DFT results

α-cristobalite SiO₂(101) with single silanols (one OH per surface Si) at 4.9 per nm², reaction O-SbCl2* + H2O + H2O → O-SbCl(OH)* + HCl + H2O (co-reactant's ligand exchange; following O-H* + SbCl3 → O-SbCl2* + HCl; the grafted Sb is bonded to one O of the surface), 1.63 nm² surface cell by RPBE//r2SCAN+rVV10 (remark: r2SCAN+rVV10 missed its lab check on barriers; the saddle may be that of another motion) => surface reaction barrier from the adsorbed reactant, E_act 0.76 eV, apparent activation energy (TS relative to the separated reactants) 0.11 eV, reverse reaction barrier measured from an intermediate 0.38 eV, overall energy barrier including desorption (largest rise from any state to a later one) 1.16 eV
clean Ge(001)-(2×1) apart from the reaction site, reaction CH3* → CH2* + H* (decomposition of an adsorbed fragment; the group's H moves to a surface Ge atom that is bonded to its site, and its C atom bonds to a surface Ge atom that is bonded to its site) at neighbouring atoms of two dimers in one row (Ge-CH3 and Ge-H), 2.56 nm² surface cell by HSE06-D3(BJ)//r2SCAN+rVV10 (remark: r2SCAN+rVV10 missed its lab check on barriers) => activation barrier 1.99 eV, activation energy of the reverse reaction 1.40 eV
β-Si3N4(0001) with 6.0 NH2 and 6.0 NH per nm², reaction N-SiH2(NEt2)* + NH2 → N-SiH(NH2)(NEt2)* + H (ligand's substitution by a radical; following N-H* + SiH2(NEt2)2 → N-SiH2(NEt2)* + HNEt2; the grafted Si is bonded to one NH of the surface), 1.50 nm² cell by RPBE//r2SCAN+rVV10 (remark: not checked against measurements; a barrierless path may exist; a higher saddle may lie on the way; a lower path may exist; an electron probably moves on adsorption; the surface has already gained unpaired spins) => surface reaction barrier from the adsorbed reactant, E_act 0.35 eV
otherwise H-terminated Si(001)-(2×1), reaction Si4H10(g) → Si2H5* + Si2H5* (dissociative adsorption) at the two atoms of one dimer (bare Si and bare Si), 2.36 nm² surface cell by HSE06-D3(BJ)//r2SCAN+rVV10 (remark: r2SCAN+rVV10 missed its lab check on barriers; a lower path may exist) => surface reaction barrier from the adsorbed reactant, E_act 0.65 eV, apparent activation energy (TS relative to the separated reactants) -0.45 eV, activation energy of the reverse reaction 2.70 eV, overall activation energy, largest rise from any state to a later one 0.65 eV